Computed values

Compound & Space group & Theory & Result & measured \\
\hline
Pb2Bi2Se5 & P-3m1 & HSE06+D3 & net magnetic moment μ 0.00 μB per atom & - \\
barium sulfide (Ba2S) & #129 & DFT (r2SCAN) & net magnetic moment μ 0.00 μB per atom & - \\
LaMnSbO6(0001) surface & #149 & DFT (r2SCAN) & E_surf 1.39 J/m^2 & - \\
magnesium mercury zinc selenide (Mg2HgZnSe4) & #121 & r2SCAN+rVV10 & a-axis lattice thermal conductivity at 300 K (r2SCAN, phonon BTE) 2.49 W/m·K; κ_ph(300 K) parallel to b from the Peierls–Boltzmann equation at the r²SCAN level 2.49 W/m·K; r2SCAN BTE lattice thermal conductivity along c at 300 K 2.04 W/m·K; phonon mean-free-path at a normalised accumulated thermal conductivity of 0.5 at 300 K (Peierls–Boltzmann equation, r²SCAN) 30.8 nm; directionally averaged lattice thermal conductivity κ_l at 300 K for a monoisotopic composition (Peierls–Boltzmann equation, r2SCAN) 2.39 W/m·K; four-phonon contribution to the total scattering rate of heat-carrying phonons at 300 K (BTE, r2SCAN) 25.9 % & - \\
BaBi2Nb2O9 & I4/mmm & HSEsol & calculated minimum direct band gap 3.23 eV; calculated E_g (with SOC) 2.84 eV; volumetric mass density 7.93 g/cm3; energy relative to competing phases 20 meV per atom & band gap = 3.3 eV (tetragonal) \\
Cs4P2Se9 & #15 & r2SCAN+rVV10 & wavenumber of the strongest IR band 466 cm^-1; maximum IR mode intensity 604 km/mol per formula unit; volume-normalized sum of all IR mode intensities 3.82 km/mol per Å³; ratio of strongest-line to total infrared intensity (I_max/I_tot) 30 %; highest zone-centre vibrational wavenumber excluding the longitudinal-optical (LO) shift 480 cm^-1 & - \\
calcium ruthenium silicide (CaRuSi2) & #11 & DFT (r2SCAN) & line resistivity at 8 nm linewidth and 300 K (square cross-section, r2SCAN with any spin-orbit coupling correction) 37.0 μΩ-cm; r2SCAN Drude scattering time τ of electrons at 300 K, including any SOC correction 12.2 fs; electrical resistivity due to phonon scattering at 77 K in the Ziman approximation, using r2SCAN with any correction for spin-orbit interaction 3.52 μΩ-cm; r²SCAN intraband plasma frequency with spin-orbit coupling correction, if any 3.86 eV; temperature coefficient of the phonon-limited resistivity at 300 K (r2SCAN, with any spin-orbit correction) 0.385 % per K; electrical resistivity anisotropy ratio (max/min) 2.03 & - \\
Cu2HgSiTe4 & #121 & HSE06+D3 & enthalpy of formation -0.16 eV atom⁻¹ & - \\